DFT results

compound, space group, method, specific surface energy [J/m2]
(121)-oriented Cu2GeTe2S surface, "Imm2, no. 44", r²SCAN+rVV10, 0.54